Calculated properties

PBEsol ΔSCF on r²SCAN+rVV10 geometries predicts that a C atom (bonded to 3 H and Zn, and to Hf of the surface) of intact adsorbed ZnMe2 on hydroxylated monoclinic HfO2(-111), with 2.3 terminal OH and 2.3 bridging OH per nm² (coverage 0.76 per nm²) (remark: not checked against measurements) has a core-level C 1s binding-energy shift (relative to C bonded to 3 H and Zn in gaseous ZnMe2) of -0.89 eV.
PBEsol ΔSCF on r²SCAN+rVV10 geometries predicts that a C atom (in C4H8O; bonded to H, O and C, and to C of the surface) of reacted butanal (turned into C5H11O (with CH3 from the slab, on Si)) on amorphous SiO2 with 2.1 OSiMe3 and 2.1 OH per nm² (coverage 0.69 per nm²) (remark: not checked against measurements; one small patch, and a learned potential made the glass; the surface is metastable, as it has a lower form; other products may be lower) has a core-level C 1s binding-energy shift (relative to C bonded to H, O and C in gaseous butanal) of -2.40 eV.